DFT results

Formula	Space group	System	Method	V/N [Å³ per atom]
Cd₄MgS₄Se	R3m	+1.6% (112̄0) biaxial strain	PET-OMAD-S (machine-learned potential)	25.3
MgTa₃C	Pm3̄m	-	r²SCAN	16.1